- CuCoPd2As2 in P-4m2, no. 115: r2SCAN meta-GGA ρ 9.332 g/cm^3, avg. NN distance r_NN 2.439 Å, a-axis length 3.749 Å, c-axis length 6.141 Å, average Cu-site bond length (12 nearest neighbors) 2.636 Å
- Sn6GeSi3 in R3m: r2SCAN meta-GGA (remark: without LO-TO splitting) maximum zone-center phonon frequency (no LO-TO splitting) 379 cm⁻¹